Simulation summary

At the PET-OMat-S (machine-learned potential) level, the (110) surface of Fe2CoAl (F-43m) (6.0 Å film) shows a γ_surf of 2.2 J/m².

According to r2SCAN+rVV10, the (001) surface of BiGaO3 (P21/c) (7.5 Å film) has a γ_surf of 0.6 J/m².

At the DFT-HSE06 level, the (1 0 0) surface plane of CuBa2O3 (Immm, no. 71) (slab thickness = 7.5 Å) (remark: doubtful: it includes the strain energy of another functional's geometry) shows a γ_surf of 0.9 J/m².

At the HSEsol level, the (0 0 1) surface plane of Pt2Ta (I4/mmm, no. 139) (slab thickness = 12.6 Å) (remark: doubtful: it includes the strain energy of another functional's geometry) shows a γ_surf of 2.8 J/m².